DFT results

| compound | case | theory | remark | log10 of the reactive sticking probability at 300 °C, assuming no blocking by the layer |
|---|---|---|---|---|
| the reaction Ru(CH2CHCHCH2)(PhEt)* → Ru(PhEt)* + CH2CHCHCH2* on Ru(10-15) precovered with 11.8 H per nm² | 1.69 nm² cell, PhEt: ethylbenzene | harmonic transition-state theory on r2SCAN+rVV10//rev-vdW-DF2 | the same calculation in rev-vdW-DF2 missed its lab check on clean surfaces' barriers; may be too fast, as any rise to the separated fragments isn't counted | 0.0 |
| reaction Rh(C2H4)2(Cp)* → Rh(C2H4)2* + (Cp)* on Rh(211) precovered with 11.2 H per nm² | simulation cell of 1.78 nm² in the surface plane | harmonic transition-state theory on r2SCAN+rVV10//rev-vdW-DF2 | the same calculation in rev-vdW-DF2 missed its lab check on clean surfaces' barriers; no saddle, as the path falls straight to the products; the slab's lower magnetic state isn't used; may be too fast, as any rise to the separated fragments isn't counted | 0.0 |
| decomposition of surface-bound SiH(CH3)3 to surface-bound Si(CH3)3 and H on Mo(110) with 10.7 coadsorbed F atoms per nm² | simulation cell of 1.12 nm² in the surface plane | harmonic transition-state theory on rev-vdW-DF2 | this method missed its lab check on clean surfaces' barriers; the layer has a lower arrangement that the search missed; the layer rearranges into a higher form than its reference, and a lower one may exist; any barrier to entering the layer is left out; may be too fast, as any rise to the separated fragments isn't counted | 0.0 |